{"compound": "cubic Y₈FeNi₇Bi₈", "space_group": "F4̄3m, no. 216", "system": "(100)-oriented surface", "method": "DFT (r2SCAN)", "surface formation energy [J m⁻²]": 1.15}
{"compound": "Ni5S8", "space_group": "F-43m", "system": "(111) surface, no spin", "method": "r²SCAN+rVV10", "surface formation energy [J m⁻²]": 0.79}
{"compound": "cubic BaTiO₃", "system": "(211)-oriented surface", "method": "r²SCAN+rVV10", "remark": "the crystal distorts in a learned potential", "E_vac − E_CBM (semilocal DFT) [eV]": 3.94, "ionisation energy I at the semilocal level [eV]": 6.13, "lab value": "BaTiO3 (phase not stated): electron affinity 3.82 eV (conduction band minimum relative to vacuum)"}
{"compound": "TiSnO4", "space_group": "Cmmm", "system": "Cu on Ti's site", "method": "the study of a defect (r²SCAN, against HSE06's band edges)", "mid-gap defect formation energy in the most favourable chemical-potential limit [eV]": 1.79}
{"compound": "SrIn2O4", "space_group": "Pnma", "method": "an optimally tuned hybrid (PBE-based, with a spin-orbit correction)", "calculated optimally tuned hybrid-functional separation between the lowest direct gap and the fundamental gap [eV]": 0.06}
{"compound": "monoclinic SiBr₂F₂", "space_group": "C2/c, no. 15", "method": "r²SCAN+rVV10", "bulk modulus K [GPa]": 8}
{"compound": "KSi2P3", "space_group": "C2/c", "method": "HISS", "calculated bandgap energy Eg from HISS [eV]": 2.00, "calculated HISS minimum direct gap minus fundamental gap [eV]": 0.08}
{"compound": "orthorhombic Bi₁₁In₂₀GaSe₄₈", "space_group": "F222, no. 22", "method": "HSEsol", "magnetic moment [Bohr magnetons per atom]": 0.00}
{"compound": "tetragonal HoCr₂Ge₂C", "space_group": "P4/mmm, no. 123", "method": "DFT (r2SCAN)", "V/N [Å3/atom]": 14.6}
{"compound": "Ag16Cu8NiO4(PO4)7", "space_group": "P1", "method": "DFT (r2SCAN)", "ΔEf [eV per atom]": -1.15}
{"compound": "orthorhombic Li₅ReN₄", "space_group": "Pmmn, no. 59", "method": "r²SCAN+rVV10", "magnetic moment [Bohr magnetons per atom]": 0.00}
{"compound": "orthorhombic TiTa₆W₅", "space_group": "Immm, no. 71", "method": "DFT (r2SCAN)", "crystallographic density Dx [g cm⁻³]": 16.84, "decomposition energy (negative if stable) [meV per atom]": 13, "atomization energy per atom [eV per atom]": 7.74, "DOS at EF [per eV per atom]": 0.80}
{"compound": "orthorhombic Ca₃PbSe₄", "space_group": "Pmmm, no. 47", "method": "DFT (r2SCAN)", "energy of the next band above the CBM at the same k-point, relative to the CBM [eV]": 0.39, "minimum splitting between the top two valence bands near the VBM [eV]": 0.99, "hole effective mass in the lightest direction [mₑ]": 0.19, "largest principal effective mass of holes [mₑ]": 1.33, "energy separation between the VBM and the opposite-spin valence band edge [eV]": 0.00, "energy separation between the highest and second-highest valence bands at the VBM k-point [eV]": 1.10}
{"compound": "Zr2Fe3Al", "space_group": "P63/mmc", "system": "(0001) surface, slab: large", "method": "RPBE", "adsorption energy of atomic fluorine at the GGA-RPBE level [eV]": -1.654}
{"compound": "orthorhombic MgTa₂N₄", "space_group": "Cmcm, no. 63", "method": "a fit to the RPA's screening (on r²SCAN's bands)", "range-separation parameter μ [Å⁻¹]": 1.42}
{"compound": "weberite Sr₂Sb₂O₇", "method": "a fit to the RPA's screening (on r²SCAN's bands)", "range-separation parameter μ [Å⁻¹]": 1.42}
{"compound": "orthorhombic Mg₂CdS₃", "space_group": "Fdd2, no. 43", "method": "hybrid DFT (HSE06)", "V/N [Å3/atom]": 23.5}
{"compound": "orthorhombic Mo₂O₄(PO₄)", "space_group": "P2₁2₁2₁, no. 19", "method": "r²SCAN+U", "V/N [Å3/atom]": 13.7}
{"compound": "Ga5P3Te3", "space_group": "Pc", "method": "hybrid DFT (HSE06)", "calculated bandgap [eV]": 0.79}
{"compound": "tetragonal Ta₄SeS", "space_group": "P4mm, no. 99", "method": "r²SCAN+D4", "V/N [Å3/atom]": 18.1}
{"compound": "LaGeSi", "space_group": "I41md", "method": "DFT (r2SCAN)", "bulk modulus K [GPa]": 74}
{"compound": "tetragonal CrZr₈Ge₇O₃₂", "space_group": "I4̄, no. 82", "method": "hybrid DFT (HSE06)", "calculated bandgap [eV]": 3.61}
{"compound": "monoclinic La₆Au₈Zn₃", "space_group": "Pm, no. 6", "system": "treated as non-magnetic", "method": "DFT (r2SCAN)", "calculated bandgap [eV]": 0.00}
{"compound": "tetragonal ScPd₅Te", "space_group": "P4/mmm, no. 123", "system": "(001)-oriented surface", "method": "DFT (r2SCAN)", "O adsorption energy (r2SCAN) [eV]": 1.91, "adsorption energy of CO calculated with the r²SCAN functional [eV]": -1.40, "r²SCAN adsorption energy difference ΔE_O − ΔE_CO [eV]": 3.302}